bare Rh(111) slab, surface Rh atom (bonded to 9 Rh, and to N and Ta of the adsorbate; 0.3 Å above the adsorbate-free surface's top heavy atom) beside intact adsorbed Ta(NMe2)5, coverage 1.01 × 10¹⁴ cm⁻² by r2SCAN on r2SCAN+rVV10 geometries (remark: at best metastable, as a reacted form is lower) => Bader atomic charge q(Rh) in the electronic ground state -0.02 e, atoms-in-molecules (AIM) charge on Rh with the core vacancy present and its charge counted -0.11 e
one excess Rh atom in hydrogenated a-SiN at 20 at.% H, charge +3 e, most stable site in each amorphous cell, cell-averaged by r²SCAN (remark: the glass is a bond-switching model; the guest binds to a flaw of the glass in some cells) => Rh Bader charge 0.78 e, total magnetisation 0 Bohr magnetons